| crystal | symmetry | method | result |
|---|---|---|---|
| monoclinic Ge2SbO6 | C2/c | r2SCAN | imaginary part of the interband dielectric function at 3 eV 1.0; imaginary part of the interband dielectric function at 5 eV 1.1 |
| orthorhombic LaAgSi2 | Cmcm | r2SCAN | imaginary part of the interband dielectric function at 0.5 eV 46; imaginary part of the interband dielectric function at 0.75 eV 40; imaginary part of the interband dielectric function at 1 eV 31; imaginary part of the interband dielectric function at 1.25 eV 21; imaginary part of the interband dielectric function at 1.5 eV 22; imaginary part of the interband dielectric function at 2 eV 17 |
| Sr3Cu3Zn8 | Immm | r2SCAN | imaginary part of the interband dielectric function at 3 eV 7.4; imaginary part of the interband dielectric function at 5 eV 3.9 |
| MgPd2Te | P4/mmm | r2SCAN | imaginary part of the interband dielectric function at 0.5 eV 30; imaginary part of the interband dielectric function at 0.75 eV 14; imaginary part of the interband dielectric function at 1 eV 10; imaginary part of the interband dielectric function at 1.25 eV 9.8; imaginary part of the interband dielectric function at 1.5 eV 11; imaginary part of the interband dielectric function at 2 eV 10 |
| tetragonal TiTaFe2 | P4/mmm | r2SCAN | imaginary part of the interband dielectric function at 3 eV 22; imaginary part of the interband dielectric function at 5 eV 14 |
| monoclinic La8Ga2Sn | C2/m | r2SCAN | imaginary part of the interband dielectric function at 0.5 eV 85; imaginary part of the interband dielectric function at 0.75 eV 59; imaginary part of the interband dielectric function at 1 eV 47; imaginary part of the interband dielectric function at 1.25 eV 39; imaginary part of the interband dielectric function at 1.5 eV 34; imaginary part of the interband dielectric function at 2 eV 23 |
| tetragonal Zr12AuAl3 | P4/mmm | r2SCAN | imaginary part of the interband dielectric function at 3 eV 14; imaginary part of the interband dielectric function at 5 eV 6.4 |
| TaNi2Te3 | P21/m | r2SCAN+rVV10 | imaginary part of the interband dielectric function at 3 eV 12; imaginary part of the interband dielectric function at 5 eV 9.6 |
| tetragonal Y6C2Bi3 | I4/mmm | r2SCAN+rVV10 | imaginary part of the interband dielectric function at 3 eV 13; imaginary part of the interband dielectric function at 5 eV 9.6 |
| orthorhombic MgNi3In2 | Cmmm | r2SCAN | imaginary part of the interband dielectric function at 3 eV 9.0; imaginary part of the interband dielectric function at 5 eV 10 |
| rhombohedral CaPd4Zn2In | R-3m | r2SCAN | imaginary part of the interband dielectric function at 0.5 eV 52; imaginary part of the interband dielectric function at 0.75 eV 20; imaginary part of the interband dielectric function at 1 eV 15; imaginary part of the interband dielectric function at 1.25 eV 14; imaginary part of the interband dielectric function at 1.5 eV 9.6; imaginary part of the interband dielectric function at 2 eV 7.8 |
| orthorhombic ScHf2Sb | Cmcm | r2SCAN | imaginary part of the interband dielectric function at 0.5 eV 35; imaginary part of the interband dielectric function at 0.75 eV 38; imaginary part of the interband dielectric function at 1 eV 27; imaginary part of the interband dielectric function at 1.25 eV 23; imaginary part of the interband dielectric function at 1.5 eV 19; imaginary part of the interband dielectric function at 2 eV 16 |
| cubic Ca2P | Fm-3m | r2SCAN+rVV10 | imaginary part of the interband dielectric function at 3 eV 3.0; imaginary part of the interband dielectric function at 5 eV 7.2 |
| monoclinic Sb3Te2S2 | C2/m | r2SCAN+rVV10 | imaginary part of the interband dielectric function at 0.5 eV 49; imaginary part of the interband dielectric function at 0.75 eV 26; imaginary part of the interband dielectric function at 1 eV 19; imaginary part of the interband dielectric function at 1.25 eV 29; imaginary part of the interband dielectric function at 1.5 eV 28; imaginary part of the interband dielectric function at 2 eV 20 |
| Ca3Cu4Zn2 | C2/m | r2SCAN | imaginary part of the interband dielectric function at 3 eV 5.6; imaginary part of the interband dielectric function at 5 eV 2.8 |
| monoclinic Pd8Cu2Bi | C2/m | r2SCAN | imaginary part of the interband dielectric function at 0.5 eV 86; imaginary part of the interband dielectric function at 0.75 eV 66; imaginary part of the interband dielectric function at 1 eV 51; imaginary part of the interband dielectric function at 1.25 eV 37; imaginary part of the interband dielectric function at 1.5 eV 30; imaginary part of the interband dielectric function at 2 eV 19 |
| Co2SnP | Pmmn | r2SCAN | imaginary part of the interband dielectric function at 0.5 eV 18; imaginary part of the interband dielectric function at 0.75 eV 28; imaginary part of the interband dielectric function at 1 eV 33; imaginary part of the interband dielectric function at 1.25 eV 28; imaginary part of the interband dielectric function at 1.5 eV 25; imaginary part of the interband dielectric function at 2 eV 16 |
| Ba2Rh5Ga4 | Fmmm | r2SCAN | imaginary part of the interband dielectric function at 0.5 eV 83; imaginary part of the interband dielectric function at 0.75 eV 38; imaginary part of the interband dielectric function at 1 eV 27; imaginary part of the interband dielectric function at 1.25 eV 27; imaginary part of the interband dielectric function at 1.5 eV 19; imaginary part of the interband dielectric function at 2 eV 14 |
| monoclinic La6BiP2Se3 | C2/m | r2SCAN+rVV10 | imaginary part of the interband dielectric function at 3 eV 6.0; imaginary part of the interband dielectric function at 5 eV 7.7 |
| tetragonal Mg2Ni2RhZn5 | P4/mbm | r2SCAN | imaginary part of the interband dielectric function at 3 eV 18; imaginary part of the interband dielectric function at 5 eV 6.5 |
| hexagonal MnNiGa | P63/mmc | r2SCAN | imaginary part of the interband dielectric function at 0.5 eV 26; imaginary part of the interband dielectric function at 0.75 eV 9.7; imaginary part of the interband dielectric function at 1 eV 11; imaginary part of the interband dielectric function at 1.25 eV 12; imaginary part of the interband dielectric function at 1.5 eV 17; imaginary part of the interband dielectric function at 2 eV 17 |
| orthorhombic BaTl3 | Cmcm | r2SCAN | imaginary part of the interband dielectric function at 3 eV 11; imaginary part of the interband dielectric function at 5 eV 4.3 |
| L12 Ni3Ge | Pm-3m | r2SCAN | imaginary part of the interband dielectric function at 3 eV 9.0; imaginary part of the interband dielectric function at 5 eV 7.7 |
| tetragonal ScGa | P4/mmm | r2SCAN | imaginary part of the interband dielectric function at 0.5 eV 39; imaginary part of the interband dielectric function at 0.75 eV 40; imaginary part of the interband dielectric function at 1 eV 29; imaginary part of the interband dielectric function at 1.25 eV 26; imaginary part of the interband dielectric function at 1.5 eV 19; imaginary part of the interband dielectric function at 2 eV 16 |
| tetragonal RhIrGa2 | P4/mmm | r2SCAN | imaginary part of the interband dielectric function at 3 eV 13; imaginary part of the interband dielectric function at 5 eV 5.7 |
| rhombohedral Na2Pt3Ga | R-3m | r2SCAN | imaginary part of the interband dielectric function at 0.5 eV 30; imaginary part of the interband dielectric function at 0.75 eV 27; imaginary part of the interband dielectric function at 1 eV 21; imaginary part of the interband dielectric function at 1.25 eV 23; imaginary part of the interband dielectric function at 1.5 eV 27; imaginary part of the interband dielectric function at 2 eV 15 |
| tetragonal SrIr2GeSi | I4mm | r2SCAN | imaginary part of the interband dielectric function at 0.5 eV 13; imaginary part of the interband dielectric function at 0.75 eV 14; imaginary part of the interband dielectric function at 1 eV 15; imaginary part of the interband dielectric function at 1.25 eV 17; imaginary part of the interband dielectric function at 1.5 eV 16; imaginary part of the interband dielectric function at 2 eV 13 |
| Ti3N2S | P63/mmc | r2SCAN | imaginary part of the interband dielectric function at 3 eV 4.5; imaginary part of the interband dielectric function at 5 eV 6.6 |
| tetragonal TmCo2Ge2 | I4/mmm | r2SCAN | imaginary part of the interband dielectric function at 0.5 eV 74; imaginary part of the interband dielectric function at 0.75 eV 39; imaginary part of the interband dielectric function at 1 eV 31; imaginary part of the interband dielectric function at 1.25 eV 28; imaginary part of the interband dielectric function at 1.5 eV 20; imaginary part of the interband dielectric function at 2 eV 13 |
| CaAg3In2 | C2/m | r2SCAN | imaginary part of the interband dielectric function at 3 eV 9.3; imaginary part of the interband dielectric function at 5 eV 3.9 |
| tetragonal LiTa2Ru3 | P4/mmm | r2SCAN | imaginary part of the interband dielectric function at 3 eV 24; imaginary part of the interband dielectric function at 5 eV 14 |
| orthorhombic Nb6WAl | Amm2 | r2SCAN | imaginary part of the interband dielectric function at 0.5 eV 109; imaginary part of the interband dielectric function at 0.75 eV 72; imaginary part of the interband dielectric function at 1 eV 62; imaginary part of the interband dielectric function at 1.25 eV 53; imaginary part of the interband dielectric function at 1.5 eV 46; imaginary part of the interband dielectric function at 2 eV 28 |